First-principles data

amorphous multicomponent oxide with In, Ga and Zn cations in a mole ratio of 1:3:6, hydroxyl's O at interstitial H (charge -1; with two electrons trapped on metals)
functional: LAK ΔSCF on r2SCAN geometries
remark: a learned potential made the glass; some sites may ionize in a larger cell; some sites include a lasting rearrangement of the glass; most sites are probably less stable than at charge +1
scatter (1σ) of the core-level O 1s binding-energy shift (over 32 sites): 0.58 eV